crystal, space group, case, theory, remark, result
orthorhombic NaLi₂Ba₃SbBi₂, "Amm2, #38", -, DFT-PBEsol, -, bulk elastic modulus 28 GPa
tetragonal Cd₄SSe₂Te (100) surface, "I4̄2m, #121", slab thickness = 6.1 Å, hybrid DFT (HSE06), -, surface formation energy 0.35 J m⁻²
CuPAs2, I-42d, -, DFT (r2SCAN), -, theoretical density 5.059 g/cm^3; mean distance to the closest neighbouring atom 2.348 Å; average distance from As to its 2 nearest neighbors 2.343 Å
Sc3Ru2PdIn3, P-62m, -, PET-OMAD-S (machine-learned potential), -, bulk elastic modulus 116 GPa
Au3Ag2In4, P3m1, "neutral Ag-on-Au antisite (next to 1 Ag and 7 In), 36-atom cell", r²SCAN+SOC, -, DOS within ~0.4 eV of EF 0.341 states/eV per atom
rhombohedral Ag₂TeCl₆, "R3̄, #148", "sheet, 1-layer-thick film", HSE06+D3(BJ), -, EA 4.33 eV
rhombohedral La₂YLuO₆, "R3, #146", "neutral vacant oxygen site (site 1 of 2), relative to the pure elements, supercell of 30 atoms", DFT-PBEsol, -, energy of formation 6.51 eV
trigonal Cd₃STe₂ (112̄0) surface, "P3m1, #156", slab thickness = 11.1 Å, hybrid DFT (HSE06), -, EA 3.87 eV
OsIn3, P42/mnm, -, rSCAN, doubtful: it includes the strain energy of another functional's geometry, E_form -0.07 eV atom⁻¹
AgZn4In, F-43m, "Cd substituting for Zn, 1 in 16", DFT (r2SCAN), -, cell length a 7.487 Å; mean dopant-site bond length (CN = 6) 2.907 Å; change in average atomic volume 5.219 %
rhombohedral CdZn₂S₃ (112̄0) surface, "R3m, #160", slab thickness = 3.9 Å, hybrid DFT (HSE06), -, surface formation energy 0.30 J m⁻²
hexagonal TaAl (101̄0) surface, "P6₃/mmc, #194", slab thickness = 12.6 Å, TM, -, DOS within ~0.2 eV of EF 0.572 states/eV per atom
Na2CdSnS4, I-4, "Sr substituting for Na (site 2 of 2), 1 in 8", hybrid DFT (HSE06), "doubtful: the moment doesn't fit the electron count, so bands are partly filled on this k-mesh", calculated width of the largest electronic gap close to EF 2.546 eV; calculated energy separation between the highest filled and lowest empty states 0.000 eV; net μ_spin per cell 0.750 μB; largest on-site spin moment 0.085 μB
monoclinic SrMg₃Cu (110) surface, "P2₁/m, #11", slab thickness = 8.1 Å, hybrid DFT (HSE06), -, calculated VBM–CBM gap 0.00 eV
LaPdZn2Si, Imm2, "(100) surface, 8.5 Å film", r²SCAN+SOC, -, surface formation energy 1.16 J m⁻²
tetragonal Ga₂Sn₂Bi (100) surface, "P4/mbm, #127", slab thickness = 8.6 Å, HSE12s, -, calculated VBM–CBM gap 0.00 eV
CaZnPH, P63mc, "(11-20) surface, 4.0 Å film", r²SCAN+rVV10, -, EA 2.41 eV
CsSrF3, Pm-3m, "Ba substituting for Sr, 1 in 8", DD-r²SCANH, -, calculated width of the largest electronic gap close to EF 11.18 eV; calculated energy separation between the highest filled and lowest empty states 11.18 eV
ZnAlSbTe, R3m, "(11-20) surface, 4.3 Å film", HSE12, -, calculated VBM–CBM gap 2.76 eV
rhombohedral Mn₂Cr₃GaS₈, "R3̄m, #166", -, DFT (r2SCAN), -, largest on-site spin moment 4.265 μB
MnSe, P63mc, "(10-10) surface, 3.6 Å film", r²SCAN+SOC, not the ground state, magnetization M 2.50 Bohr magnetons per atom
tetragonal Ca₆ZnAl (100) surface, "I4/mmm, #139", slab thickness = 7.9 Å, r²SCAN+rVV10, doubtful, DOS within ~0.2 eV of EF 0.975 states/eV per atom
orthorhombic Sr₄MgZn₃, "Pmm2, #25", "neutral magnesium antisite on the strontium site (next to 7 Zn), 32 atoms per supercell", r²SCAN+rVV10, -, DOS within ~0.4 eV of EF 0.800 states/eV per atom
Ba4Pd3, I-43d, "Li substituting for Pd, 1 in 12", r²SCAN+rVV10, -, DOS within ~0.4 eV of EF 0.563 states/eV per atom